Calculated properties

Within r2SCAN+rVV10, a surface Ga atom (bonded to 3 O and F; 3.0 Å below the surface's top heavy atom; one of 4 alike) of fluorinated β-Ga2O3(010), with 2.9 terminal F and 8.7 bridging F per nm² (remark: the surface is metastable, as it has a lower form) is found to have a shortest Ga–O bond length of 1.80 Å, a longest Ga–O bond length of 1.84 Å and a length of the Ga–F bond of 1.83 Å.
Within r2SCAN+rVV10, a surface Ga atom (bonded to 3 O, and to N of the adsorbate; 1.8 Å below the adsorbate-free surface's top heavy atom) beside reacted Ta(NMe2)5 (split into C8H24N4Ta (on Ga and O) and C2H6N (on Ga)) on bare amorphous InGaZnO4 (coverage 0.86 per nm²) (remark: one small patch, and a learned potential made the glass; other products may be lower) is found to have a shortest Ga–O bond length of 1.82 Å, a longest Ga–O bond length of 1.92 Å and a Ga(surface)-N(adsorbate) bond distance of 1.93 Å.